compound	symmetry	theory	calculated band gap [eV]
CuCd2GaS4	Pmn21, no. 31	DFT-r2SCAN	1.08